With RPBE, we obtain for Sn substituting for Ni at the (011) twin boundary in MnP-type NiSi (1.51 solute atoms per nm²) (remark: not checked against measurements) a segregation energy from the same sort of site in bulk NiSi (negative if bound) (most stable site) of -0.82 eV.